Computed values

We ran r2SCAN+rVV10 on V-terminated SrVO3(001) covered by rhodium(001) (remark: this method failed its lab check) and found that its ideal work of separation is 2.32 J/m2, its W_adh (upper limit 2 × metal surface energy) is 2.32 J/m2 and its wetting angle is 104 °. We ran r2SCAN+rVV10 on Sr(001) on B-ended ScB2(0001) (aluminium diboride structure) and found that its ideal work of separation is 2.91 J/m2, its W_adh (upper limit 2 × metal surface energy) is 0.84 J/m2, its wetting angle is 0 ° and its separation between the metal and substrate slabs is 2.14 Å.